According to the study of a defect in DD-RSH-CAM (with r²SCAN's lattice and size correction), S vacancy in Na3Li3BeS4 (P63mc) has a donor ionization energy of the anion vacancy relative to the conduction band edge from DD-RSH-CAM of 1.87 eV and a DD-RSH-CAM energy separation between the deepest defect level and the nearer of the VBM and CBM of 2.70 eV. According to GGA-PBEsol, the A15 Mo3Ir(111) surface has a work function Φ of 4.37 eV. At the G0W0@r²SCAN level, Cs2PdGeO4 (P42/m) (start: r²SCAN) shows a smallest vertical quasi-particle gap at the G₀W₀ level with an r²SCAN reference of 2.29 eV and a G₀W₀/r²SCAN gap difference E_g(direct) − E_g(fundamental) of 0.00 eV. According to r²SCAN+rVV10, the La2ReO5(211) surface (I4/m) has a surface formation energy of 1.22 J/m^2.